Computed values

C9H20Br4ClN (I-4) was studied in r2SCAN+rVV10, where its electron mass (in the ab plane) equals 1.2 m_e and its electron mass (along c) equals 0.88 m_e.
Within r2SCAN+rVV10, C14H18F6N2O2 (P-1) is found to have an electron mass (at 8° from [01−1]) of 4.0 m_e, an electron mass (at 21° from [111]) of 18 m_e and an electron mass (at 4° from a) of 46 m_e.